Computed values

r²SCAN+rVV10 with HSE06 band edges gives interstitial Ga in ordered Ga₀.₇₅Al₀.₂₅Sb (space group P4̄3m) (remark: further charges may be stable) a transition level above valence band (+1/0) of 1.05 eV and a transition level below conduction band (+1/0) of 0.01 eV.